| compound | space group | case | theory | average nearest-neighbor distance [angstrom] | film thickness measured between the outermost atomic centers [angstrom] | minimum nearest-neighbour distance [angstrom] |
|---|---|---|---|---|---|---|
| monoclinic Ge2SeTe | #8 | (010) surface, thickness t = 6.1 Å | r2SCAN meta-GGA | 2.537 | 4.141 | 2.313 |
| anatase-type ZrO2 | - | (110) surface, thickness t = 5.6 Å | DFT (PBEsol) | 1.954 | 4.577 | 1.930 |
| trigonal CdNiO2 | #156 | (11-20) surface, thickness t = 8.1 Å | DFT-LDA | 1.912 | 7.080 | 1.785 |
| orthorhombic SnGeO4 | #65 | (010) surface, thickness t = 6.6 Å | DFT (PBEsol) | 1.925 | 6.043 | 1.838 |
| trigonal KPtS6I | #149 | (11-20) surface, thickness t = 9.2 Å | DFT (PBEsol) | 2.360 | 8.685 | 2.019 |
| monoclinic Co2AgCu | #8 | (010) surface, thickness t = 5.2 Å | DFT (PBEsol) | 2.360 | 4.206 | 2.255 |
| Na3Ag2Cl5 | C2/m | (100) surface, 22.9 Å film | DFT (PBE) | 2.709 | 21.74 | 2.497 |
| rhombohedral In2PSb | #160 | (11-20) surface, thickness t = 4.4 Å | DFT (PBE) | 2.602 | 3.204 | 2.521 |